| Crystal | Symmetry | System | Theory | Remark | Substitution energy [eV] |
|---|---|---|---|---|---|
| LaZnSbS | R3̄m | Te substituting for Sb, 1/8 substitution | PBEsol | - | -0.37 |
| CsPbInCl6 | P312 | Sn substituting for Pb, 1 in 6 | SevenNet-l3i5 (machine-learned potential) | - | 0.52 |
| CuZnRhO₄ | Imma | Au substituting for Zn, 1/4 substitution | LDA | doubtful: it includes the strain energy of another functional's geometry | 3.84 |
| ScTiAl6 | P4/mmm | Si substituting for Al (next to 8 Al, 2 Sc and 2 Ti), 1 in 24 | r2SCAN-L | doubtful: it includes the strain energy of another functional's geometry | 0.62 |
| Cd₄SSe₃ | P3m1 | Ag substituting for Cd (site 3 of 8), 1/24 substitution | PBEsol | - | 1.71 |
| GaAl₃As₄ | I4̄2m | Sn substituting for Al (site 1 of 2), 1/15 substitution | PET-OMat-S+D3(BJ) (machine-learned potential) | - | 1.01 |
| Hg₂Zn₂SeTe₃ | R3m | As substituting for Se, 1/4 substitution | HSE06 | - | 1.65 |
| pyrite-type palladium pernitride | - | Sn substituting for Pd, 1/16 substitution | HSE06 | doubtful: it includes the strain energy of another functional's geometry | 1.67 |
| B2 NiMn | Pm-3m | As substituting for Mn, 1 in 16 | r²SCAN | - | 0.75 |
| LaRhP | I41md | Sr substituting for La, 1 in 10 | HSE06 | - | 1.39 |
| L12 TiPt₃ | - | Cr substituting for Ti, 1/8 substitution | HSE06 | doubtful | 1.95 |
| WMoSe₂Te₂ | P3̄m1 | Nb substituting for W, 1/6 substitution | HSE06 | doubtful: it includes the strain energy of another functional's geometry | -1.31 |
| Pb₃Sn₂S₂Te₃ | Cm | Al substituting for Sn (next to 3 S and 3 Te), 1/6 substitution | PBEsol | - | 0.08 |
| SrAu₂In | R3̄m | Cd substituting for In, 1/8 substitution | WC | doubtful: it includes the strain energy of another functional's geometry | 0.14 |
| K₄Ta₃BiO₁₂ | Im3̄m | Nb substituting for Ta, 1/6 substitution | BEEF-vdW | - | 0.63 |
| Hg4SSe3 | Pmm2 | As substituting for Se (site 1 of 2), 1 in 12 | TM | doubtful: it includes the strain energy of another functional's geometry | 1.14 |
| TiCu₈ | I4/mmm | Mn substituting for Cu (next to 10 Cu and 2 Ti), 1/24 substitution | MACE-MPA-0 (machine-learned potential) | - | 0.24 |
| In₆GaP₇ | P1 | Se substituting for P (site 2 of 4), 1/14 substitution | r2SCAN+rVV10 | doubtful | 0.38 |
| rhombohedral molybdenum disulphide | - | Si substituting for Mo, 1/12 substitution | HSE06+D3(BJ) | doubtful: it includes the strain energy of another functional's geometry | 4.38 |
| Cr₂₃C₆ | Fm3̄m | W substituting for Cr (12-fold site), 1/23 substitution | HSE06 | - | -0.12 |
| cubic RbCdF3 | Pm-3m | In substituting for Cd, 1 in 7 | HSE06 | doubtful: it includes the strain energy of another functional's geometry | 0.83 |
| MnP-type palladium monosilicide | Pnma | Mn substituting for Pd, 1/16 substitution | PBEsol | - | 0.33 |
| Pt3Al | I4/mcm | W substituting for Pt (site 1 of 2), 1 in 24 | HSE06 | - | 1.37 |
| TiSn₃S₆Te₂ | P3m1 | Cl substituting for S (site 3 of 6), 1/24 substitution | r2SCAN+D3(BJ)-ATM | - | -0.04 |
| europium hydride bromide | P4/nmm | S substituting for Br, 1/8 substitution | SevenNet-l3i5 (machine-learned potential) | - | 0.21 |
| HfTiS₂Se₂ | P3m1 | As substituting for S (site 2 of 4), 1/12 substitution | HSE06+D3(BJ) | doubtful: it includes the strain energy of another functional's geometry | 2.88 |
| MgCd₃Zn₂O₆ | R3 | La substituting for Mg, 1/4 substitution | r²SCAN | - | -1.96 |
| WTiSiC₃ | P3m1 | N substituting for C (next to 1 Ti and 3 W), 1/12 substitution | r²SCAN | - | -1.64 |
| Zr4SiC2 | Cmcm | Cl substituting for C, 1 in 8 | HSE06 | doubtful: it includes the strain energy of another functional's geometry | 0.32 |
| Zr₃RuZn₂ | P3̄m1 | Ni substituting for Zn, 1/12 substitution | r2SCAN+rVV10 | - | -0.03 |
| MgZn₂O₃ | P3m1 | Li substituting for Zn (site 4 of 4), 1/16 substitution | r²SCAN | - | 0.92 |
| TaCoNiSi₃ | R3m | In substituting for Si (next to 3 Co and 1 Ni), 1/12 substitution | PBEsol | - | 2.29 |